With r2SCAN meta-GGA, we obtain for delta-WN (space group P-6m2) (on the lattice of WC) a DOS within ~0.2 eV of EF of 0.493 states/eV per atom, an average band velocity magnitude at EF of 7.162 10⁵ m/s, a directionally averaged bare plasma frequency of 8.078 eV, a bare in-plane plasma frequency ωp,ab of 7.768 eV, an intraband plasma frequency ωp (E ∥ c) of 8.665 eV and a ρ0λ averaged over transport directions of 5.611 10⁻¹⁶ Ω m².